Calculations on the (101) surface of CsCuF3 [P4/mbm] (8.4 Å film) with r²SCAN yield a net moment of 0.2 μB per atom.
Calculations on a neutral missing Se atom in Zn6S3Se2Te [C222, No. 21] (calculated in a cell of 24 atoms) with DD-RSH-CAM yield a theoretical widest gap near the Fermi level of 2.671 eV and a theoretical gap between filled and empty levels of 2.671 eV.